With harmonic transition-state theory on optB88-vdW//rev-vdW-DF2, we obtain for the reaction Al(N(CH3)2)2(EtCp)* → Al(N(CH3)2)(EtCp)* + N(CH3)2* on Al/Co-terminated CoAl(110) (remark: the same calculation in rev-vdW-DF2 missed its lab check on barriers; an adsorbate's ring lies on the surface, and has nearly left its metal) a log10 of the forward rate constant in s⁻¹ (200 °C) of 2.0, a log10 of the forward rate constant in s⁻¹ (300 °C) of 3.8, a log10 of the forward rate constant in s⁻¹ (400 °C) of 5.1 and a log10 of the backward rate constant in s⁻¹ (300 °C, per site at unit coverages) of 3.3.